Computed values

[r2SCAN] Zn4As2IBr [I-4]: mean high-frequency relative permittivity = 6.655, n_avg (long-wavelength limit, mean over directions) = 2.580
[HSE06] LaCaBa10 [I4/mmm, #139]: compression modulus = 8 GPa
[HSE06] gallium monophosphide [P42/mnm, #136]: calculated Eg = 1.87 eV [lab value: GaP (zinc-blende, F-43m): band gap = 2.3 eV (indirect)]
[r2SCAN] CaSr2B2O6 [C2/m, #12]: average nearest-neighbor distance around Sr (CN = 13) = 2.837 angstrom
[r2SCAN] InBN2 [P-4m2], +0.75% biaxial strain in the (110) plane: (110) out-of-plane strain = -0.759 %
[PBEsol+D4] infinite-layer CuSrO2: frequency of the lowest Γ-point optical mode (negative values denote imaginary frequencies) = 150.3 cm⁻¹
[PBEsol] Ru5NiPt2 [I4/mmm, #139] (remark: without LO-TO splitting): top zone-centre optical mode = 221 cm⁻¹
[HSE06] ZnRhV [P4/nmm, #129]: calculated Eg = 0.00 eV